Simulation summary

| crystal | symmetry | system | method | remark | result |
|---|---|---|---|---|---|
| intermetallic Li2AgSn2 | I41/amd | (001)-oriented surface, d_slab = 19.8 Å | PET-OMat-S (machine-learned potential) | - | surface energy σ 0.88 J/m^2 |
| Mg2SiGeO6 | Cm | - | PBEsol | doubtful | average distance from Ge to its 4 nearest neighbors 1.764 angstrom |
| Hf2ZrTa3N6 | P-62m | (10-10) surface, 9.2 Å film | PBE | - | surface energy σ 2.35 J/m^2 |
| LaMnFeIr2As12 | P-1 | - | r²SCAN | - | hole effective mass m_h* harmonically averaged over directions 0.174 m₀ |
| lanthanum aluminum arsenide (La6AlAs) | P4/mmm | - | PBE | - | cell length a 4.922 angstrom; cell parameter along the c axis 9.863 angstrom; density ρ 6.501 g/cc; mean distance to the closest neighbouring atom 3.454 angstrom; average distance from Al to its 12 nearest neighbors 3.508 angstrom |
| TlSe | P63/mmc | (10-10) surface, 4.5 Å film | PBE | doubtful | mean density of states in a window of roughly ±0.2 eV centred on E_F 0.573 states/eV per atom |
| ZrTa5Au2 | P-4m2 | - | PET-MAD-S 1.6 (machine-learned potential) | - | modulus of rigidity (Hill average) 53.61 GPa; VRH Young's modulus 144.3 GPa; ω_max(Γ) of the simulation cell 260.1 cm⁻¹; alloy formation enthalpy from the Pm-3n parent compounds Zr3Au and Ta3Au 17.88 meV atom⁻¹ |
| cobalt nickel silicide (CoNi2Si6) | I4/mmm | - | PBE | - | cell length a 3.819 angstrom; cell parameter along the c axis 16.20 angstrom; density ρ 4.846 g/cc; mean distance to the closest neighbouring atom 2.325 angstrom; shortest interatomic contact 2.320 angstrom |
| tantalum titanium silicide (TaTi3Si4) | Pmmm | substitutional Zr impurity at the Ti site (site 2 of 3), 16.7% Zr doping | r²SCAN | - | mean density of states in a window of roughly ±0.4 eV centred on E_F 0.525 states/eV per atom |
| CsKMnH6 | F-43m | (110) surface, 12.0 Å film | PBE | - | valence band maximum below the vacuum level 4.91 eV |
| GaB2Al3N6 | P31m | substitutional Hg impurity at the B site, 25% Hg doping | revPBE+D3 | - | M_tot per cell 1 Bohr magnetons; highest spin moment of any atom 0.090 Bohr magnetons |
| hafnium molybdenum oxide (HfMoO5) | Cm | (010)-oriented surface, d_slab = 7.7 Å | PBEsol | - | valence band maximum below the vacuum level 7.06 eV |
| ScAl3O6 | R3 | N substituting for O (site 2 of 2), 16.7% N | r²SCAN | - | cell length a 4.928 angstrom; cell parameter along the c axis 13.38 angstrom; ⟨d_NN⟩ (dopant site, 4-fold coordination) 2.010 angstrom; change in average atomic volume 2.806 % |
| hafnium titanium oxide (HfTiO4) | Pmn21 | - | PBE | doubtful | electron band mass 1.62 m₀ |
| MoTaS2Se2 | P3m1 | P substituting for S (next to 3 Ta), 1 in 8 | MACE-MPA-0 (machine-learned potential) | doubtful: it includes the strain energy of another functional's geometry | ΔE_sub 1.49 eV |
| SnGeSSe | R3m | - | r2SCAN+rVV10 | - | calculated band gap E_g 0.40 eV |